Computed values

1. CoNiCu2 [I-4m2, no. 119]: PBEsol vL (polycrystal) 5.668 km/s, polycrystalline transverse sound velocity 2.875 km/s, elastic-constant Debye temperature TD 433.5 K